Calculated properties

When an O atom (bonded to C, and to Ga of the surface) of intact adsorbed CO2 on bare amorphous InGaZnO4 (coverage 0.86 per nm²) is calculated with PBEsol ΔSCF on r²SCAN+rVV10 geometries (remark: not checked against measurements; one small patch, and a learned potential made the glass; a bond of the surface opens), the O 1s CLS vs. C-bonded O in gas-phase CO2 is -3.45 eV.